Mg-Pd-Ni compound Mg$_2$PdNi [P4/mmm] by AM05 -> lowest Γ-point phonon frequency excluding acoustic modes (imaginary reported as negative) 111.3 cm⁻¹
calcium tin antimonide (CaSn$_2$Sb) [P4/mmm] by PBEsol -> lowest Γ-point phonon frequency excluding acoustic modes (imaginary reported as negative) 56.93 cm⁻¹
Ge$_4$Si$_3$C [Pm] by PET-OMat-S (machine-learned potential) -> lowest Γ-point phonon frequency excluding acoustic modes (imaginary reported as negative) 41.20 cm⁻¹
NaFeO$_6$I [P312] by PBEsol -> lowest Γ-point phonon frequency excluding acoustic modes (imaginary reported as negative) 143.3 cm⁻¹
Mo2InC [R3m] by PET-MAD-S 1.6 (machine-learned potential) -> lowest Γ-point phonon frequency excluding acoustic modes (imaginary reported as negative) 84.02 cm⁻¹
Nb2W3Mo4 [P-3m1] by PET-MAD-S 1.6 (machine-learned potential) -> lowest Γ-point phonon frequency excluding acoustic modes (imaginary reported as negative) 100.8 cm⁻¹
Ag-Cu-In compound Ag$_2$Cu$_3$In [P-62m] by PET-MAD-S 1.6 (machine-learned potential) -> lowest Γ-point phonon frequency excluding acoustic modes (imaginary reported as negative) 69.27 cm⁻¹
LiAl$_3$As$_2$Se$_2$ [P-4m2] by PBEsol -> lowest Γ-point phonon frequency excluding acoustic modes (imaginary reported as negative) 60.70 cm⁻¹, orientationally averaged electronic relative permittivity ε$_r$,∞ 6.949, static refractive index n(0) averaged over directions 2.636, linear birefringence (e-ray index minus o-ray index) -0.173